## a-Nb2O5, reaction Nb-O + H2 → Nb-H + H-O of one molecule with one Nb-O bond, at one 3.99 Å bond picked for a low transition state, with the attacked Nb bonded to 6 O, and the leaving O to 2 Nb at angles of 55° and 167° to the bond, at the transition state
r2SCAN+rVV10 results
remark: a learned potential made the glass; other bonds change too; reducing the cations instead may be far more favourable; the attacked bond doesn't fully break
QTAIM charge of the attacked Nb center: 2.78 e
net Bader charge on the departing O: -1.08 e
AIM charge on the attacking hydrogen atom from the reactant molecule: -0.39 e
transferred-H Bader charge: 0.44 e